Calculated properties

At the DFT (PBEsol) level, a Pb dopant on a Bi site (site 3 of 4) in a sheet of SnGeBi4Se8 (x_Pb = 25%) (remark: doubtful) shows an E_vac − EF of 5.4 eV.